Computed values

LAK ΔSCF on r2SCAN geometries run on InGaZnO4 (amorphous, low density, 4.75 g/cm³), O atom (of a hydroxyl; neighbours Ga at 1.92 Å (which has 4 O), In at 2.21 Å (5 O); H at 0.992 Å; 0.99 Å from the defect) at interstitial H (charge -1; as a hydroxyl; nearest metals Ga at 2.5 Å, Zn at 2.7 Å, In at 2.8 Å, In at 3.1 Å and In at 3.1 Å) (remark: a learned potential made the glass; metals trap two of the electrons, and in HSE06 such forms are almost never as stable as charge +1; includes a lasting rearrangement of the glass; without the cell's charged background, about 0.2 eV higher per unit of positive charge) finished: O 1s XPS binding energy shift vs. the mean over O atoms in the defect-free film = 1.53 eV